otherwise H-covered Si(110), band of the bend of SiH bonded to three Si (the higher in wavenumber of 2 such; 2 modes per cell) at the reacting site after the step Si2H6(g) → SiH3* + SiH3* (at two bonded surface atoms (bare Ge and bare Ge)), 1.3 nm² cell by r²SCAN+rVV10 (remark: not checked against measurements; this method's intensities are noisy on Si and Ge, and weak ones by twofold or more; the product may have lower forms) -> IR intensity per cell with the field normal to the surface 0.2 km/mol
a-SiO2 surface at a coverage of 4.1 OH/nm², band of the Si-O stretch of O bonded to Hf and Si (mixed with the motion of the slab's own bonds; one mode per cell) at the reacting site before the step O-H* + O-HfCl3* → (O)2HfCl2* + HCl (earlier: HfCl4 binds at O-H and loses Cl as HCl), computational cell 1.5 nm² in area by r²SCAN+rVV10 (remark: not checked against measurements; one small patch, and a learned potential made the glass) -> IR intensity per cell with the field normal to the surface 330 km/mol